First-principles data

Crystal & System & Theory & Remark & ¹⁷O quadrupole coupling constant (C_Q) [MHz] \\
\hline
amorphous InGaO_x (In/Ga = 2/1) & O atom (bonded to 2 In and 1 Ga at 1.84 to 2.15 Å), defect-free, melt-quenched sample 3 & LAK on r²SCAN geometries & such values missed their lab check; a learned potential made the glass & 3.41 \\